DFT results

| compound | space group | system | method | remark | calculated band gap [eV] |
|---|---|---|---|---|---|
| InScSe3 | P3m1, No. 156 | - | HSE | - | 1.81 |
| ordered WTe1.5S0.5 | - | sheet | HSE | doubtful: the step to a band edge, which was taken from another method's bands, may not hold here | 0.34 |
| WMoO6 | Pm | - | PBE0@PBE | - | 3.64 |
| CdZnSeTe | R3m | (11-20) surface, 4.3 Å film | r²SCAN | - | 2.49 |